Simulation summary

Crystal & Symmetry & System & Method & Remark & Result \\
\hline
PdNiAgIn2 & P3m1 & under 12 GPa & DFT-r2SCAN & - & density of states N(E) averaged over approximately EF ± 0.2 eV 0.485 states/eV per atom; direction-averaged Drude plasma frequency 6.758 eV; intraband plasma frequency ωp (E ∥ ab) 7.074 eV; Drude plasma energy ħω_p along the c axis 6.076 eV; direction-averaged ρλ 8.793 10⁻¹⁶ Ω m²; product of resistivity and electron mean free path in the ab plane 8.437 10⁻¹⁶ Ω m² \\
Sr2Sn4TeS5 & C2 & - & SOGGA & doubtful & static refractive index n(0) averaged over directions 3.537 \\
RuAu & P-3m1 & - & PET-OMAD-S (machine-learned potential) & - & enthalpy of formation 0.18 eV per atom \\
IrCuAl4 & P4/mcc & - & DFT-HSE06 & - & density of states N(E) averaged over approximately EF ± 0.4 eV 0.321 states/eV per atom \\
LaAgOSe & P4/nmm & -1% [001] uniaxial strain & DFT-PBEsol & without LO-TO splitting & top zone-centre optical mode 425 cm⁻¹ \\
MgHgIn2F10 & P-1 & - & SevenNet-0 (machine-learned potential) & - & lowest zone-center optical phonon frequency (negative if imaginary) 42.61 cm⁻¹ \\
YTl2BiSe4 & P2/m & - & DFT-r2SCAN & - & theoretical band gap 0.81 eV \\
RbLi2P & R-3m & - & PBEsol+D3(BJ) & - & me* 0.23 m_0 \\
BaCaZn2Sn2 & P-3m1 & - & DFT-HSE06 & - & atomic volume 28.2 Å^3/atom \\
Nb4CN3 & Amm2 & - & DFT-r2SCAN & - & enthalpy of formation -1.09 eV per atom \\
PbHg2ZnTe4 & P-4m2 & - & PBEsol+D3(BJ) & - & me* 0.17 m_0 \\
ZrZnAl2 & P4/mmm & - & DFT-PBEsol & doubtful & average vF 8.027 10⁵ m/s \\
CuAgCdGeS2Te2 & C2 & cell parameters taken from CuAgCdSiS2Te2 & DFT-r2SCAN & without LO-TO splitting & top zone-centre optical mode 329 cm⁻¹ \\
TiRuTe & F-43m & - & DFT-r2SCAN & - & low-frequency dielectric constant 29.3 \\
Mn2CoNi & I-4m2 & - & PBEsol+DMFT & - & highest long-lived on-site d-electron moment in the paramagnetic (PM) phase 2.140 μ_B; largest unscreened (instantaneous) d-shell local moment 2.798 μ_B \\
Ca5MgSSe5 & Cm & - & PET-OMat-S+D3(BJ) (machine-learned potential) & - & modulus of rigidity (Hill average) 36.97 GPa; E_Hill 90.65 GPa; highest phonon frequency at q = 0 for the cell used in the calculation 272.4 cm⁻¹; excess enthalpy over a mechanical mixture of C2/m Mg6SSe5 and C2/m Ca6SSe5 17.93 meV/atom; Poisson's ratio (Hill) 0.226; longitudinal sound velocity vl (polycrystalline) 5.272 km s⁻¹ \\
In6PAs3Sb2 & P-4m2 & - & TM & - & theoretical band gap 0.00 eV \\
Sc5YN6 & P2/m & - & MACE-MPA-0 (machine-learned potential) & - & modulus of rigidity (Hill average) 150.4 GPa; E_Hill 352.4 GPa; Poisson's ratio (Hill) 0.171; longitudinal sound velocity vl (polycrystalline) 9.133 km s⁻¹; transverse acoustic velocity vT in polycrystalline form 5.752 km s⁻¹; Debye temperature derived from elastic moduli 820.9 K \\
SrLaAg2Bi2 & P-3m1 & - & r²SCAN+SOC & - & atomic volume 29.4 Å^3/atom \\
Pb2Cd3STe4 & R3m & - & rMS-RPBEl & - & enthalpy of formation -0.36 eV per atom \\
C5P4 & R3c & - & r²SCAN+D3(BJ) & - & lowest zone-center optical phonon frequency (negative if imaginary) 32.62 cm⁻¹ \\
indium monosulfide (InS) & R-3m & sheared by +4.5% between the [11-20] and [0001] axes & rVV10 & - & E_strain 1.648 meV/atom; τ_shear 0.419 GPa \\
TiSiSb & P4/nmm & - & DFT (LDA) & - & atomic volume 17.4 Å^3/atom \\
NbMoCu2Al4 & P-4m2 & - & DFT-PBEsol & - & lowest zone-center optical phonon frequency (negative if imaginary) 112.8 cm⁻¹; phonon-limited basal-plane resistivity at 300 K 46.85 micro-ohm cm; phonon-limited electrical resistivity ρc at 300 K 50.12 micro-ohm cm; electron-phonon coupling constant λ 0.632; average distance an electron travels between collisions at 300 K 3.296 nm \\